{"formula": "MgHfO3", "sg": "#148", "case": "neutral magnesium vacancy (V_{Mg}), 70-atom cell", "xc": "r²SCAN", "mean outward relaxation of the nearest neighbours around the defect [Å]": 0.169, "largest displacement of a host atom [Å]": 0.230}
{"formula": "YRu2CP", "sg": "#15", "case": "strontium replacing yttrium (Sr_{Y}), 1 in 6", "xc": "r2SCAN+SOC", "remark": "doubtful: it includes the strain energy of another functional's geometry", "energy of substitution [eV]": 1.57}
{"formula": "Zn4S2SeTe", "sg": "#6", "case": "under -2.4% of biaxial strain in the (001) plane ({10-10} on the underlying hexagonal axes)", "xc": "HSE", "calculated widest DOS gap near the Fermi level EF [eV]": 1.627, "calculated HOMO-LUMO gap [eV]": 1.627}
{"formula": "AgIn5(110)", "sg": "#123", "case": "9.2 Å film", "xc": "GGA-PBEsol", "work function φ [eV]": 4.06}
{"formula": "CaBiO3", "sg": "#15", "xc": "HSE", "calculated widest DOS gap near the Fermi level EF [eV]": 1.863, "calculated HOMO-LUMO gap [eV]": 1.863}
{"formula": "LiReO3(11-20)", "sg": "#161", "case": "7.6 Å film", "xc": "HSE12", "remark": "doubtful: it includes the strain energy of another functional's geometry", "surface energy σ [J m⁻²]": 0.82}
{"formula": "Ni2CuAl", "sg": "#139", "case": "germanium replacing aluminum (Ge_{Al}), 1 in 8", "xc": "N12", "D(E) averaged from about 0.4 eV below to about 0.4 eV above EF [states/eV per atom]": 0.376}
{"formula": "Sc2TiO5(001)", "sg": "#63", "case": "20.0 Å film", "xc": "GGA-PBEsol", "valence band maximum below the vacuum level [eV]": 7.40}